Calculated properties

Calculations on Zr3Te (space group Pm-3m) with HSE06 hybrid DFT (remark: doubtful: it includes the strain energy of another functional's geometry) yield a formation energy of -0.39 eV per atom.
Calculations on HfMo2C3 (space group P-3m1) with WC yield a density of states within about 0.2 eV of the Fermi level of 0.529 states/eV per atom.
With OFR2, we obtain for YNiB2 (space group Amm2) (P = 6 GPa) a volume of 12.9 Å³ per atom.
With r2SCAN+SOC, we obtain for Mg2TiPb (space group C2/m) a volume of 20.4 Å³ per atom.